We ran r²SCAN on Fe11YSi [P4/nmm] and found that its bulk modulus B is 130 GPa.
When GaScO3 [Pna21] is calculated with r²SCAN, the bulk modulus B is 171 GPa.